Calculated properties

[PET-OMat-S+D3(BJ) (machine-learned potential)] C1 N2 Zn1 (I-42d, No. 122), Hg substituting for Zn, 1 in 12: substitution energy = 2.23 eV
[r²SCAN] Co3 Mg1 Ti2 (P4/mmm, No. 123): mean atomic volume = 13.5 Å^3/atom
[GGA-PBEsol] Au1 Cu6 Pt1 (P4/mmm, No. 123), Ni substituting for Pt, 1 in 4: density of electronic states g(E) within roughly 0.4 eV on either side of the Fermi level = 0.313 states/eV per atom
[r²SCAN] As1 Se3 Y4 (Pm-3m, No. 221), Te substituting for Se, 1 in 12: substitution energy = 1.26 eV